Computed values

* SrH$_2$S$_2$, sheet, two layers, turned 180°, H over H: rVV10 electron affinity 1.96 eV
* hexagonal ordered Ta$_{0.5}$Nb$_{0.5}$B$_2$ (P6/mmm), 2 + 2 superlattice: DFT-r2SCAN volume 9.2 Å³/atom
* orthorhombic MnFeCo$_2$Si$_2$ (Pmc2$_1$), 1 + 1 superlattice: optPBE-vdW (remark: doubtful: it includes the strain energy of another functional's geometry) energy of formation -0.34 eV/atom
* Nb$_2$Co$_3$Si Laves phase: OFR2 (remark: doubtful: it includes the strain energy of another functional's geometry) energy of formation -0.47 eV/atom
* tetragonal ordered Hf$_{1.5}$Zr$_{1.5}$Ru$_2$Ir (P4/mmm), 1 + 1 superlattice: WC (remark: doubtful: it includes the strain energy of another functional's geometry) energy of formation -0.74 eV/atom
* MgZnS2 (P3m1), 3 + 3 superlattice: DFT-HSE06 volume 21.3 Å³/atom
* trigonal SrPbH$_2$O$_2$ClBr (P3m1), 1 + 1 superlattice: MACE-MPA-0 (machine-learned potential) bulk modulus 37 GPa
* cubic MoNi$_3$ (Pm$\bar{3}$m): SevenNet-l3i5 (machine-learned potential) shear modulus (Hill average) 58.04 GPa, Young's modulus (Hill average) 161.8 GPa, elastic constant C11 305.0 GPa, elastic constant C12 229.8 GPa, elastic constant C44 77.62 GPa, highest zone-centre vibration of the computed cell 244.5 cm⁻¹